We ran GGA-PBE on YAl5N6 (P3m1, trigonal) ((11-20) in-plane biaxial strain of +3%) and found that its electron effective mass is 0.33 electron masses.
We ran AM05 on Ga3AlPAs3 (Cm, monoclinic) and found that its formation energy is -0.37 eV per atom.
We ran PET-OMat-S (machine-learned potential) on Li4AgInSi2 (R-3m, rhombohedral) and found that its formation energy is -0.14 eV per atom.
When As (Pm-3m, cubic) is calculated with rSCAN, the density of states within about 0.2 eV of the Fermi level is 0.401 states/eV per atom and the mean Fermi velocity is 16.34 10⁵ m/s.
When a sheet of Sn2GeCdO4 is calculated with GGA-PBEsol (remark: doubtful), the ionization energy is 4.51 eV.
When zinc-blende TaC is calculated with RPBE, the formation energy is -0.15 eV per atom. Measurements on TaC (Fm-3m) find a formation enthalpy of -34.6 kcal/mol (298 K).
When a nanosheet of Bi2Se2Te (biaxial in-plane strain ε = +2%) is calculated with r2SCAN meta-GGA, the ionization energy is 6.29 eV.
We ran PBE+D3(BJ) on GaB5N4As2 (Amm2) and found that its density of states within about 0.4 eV of the Fermi level is 0.086 states/eV per atom.